optB88-vdW gives Ti$_{3}$Mo$_{2}$Al (space group No. 123) (external pressure of 8 GPa) a mean density of states in a window of roughly ±0.2 eV centred on E$_{F}$ of 1.032 states/eV per atom.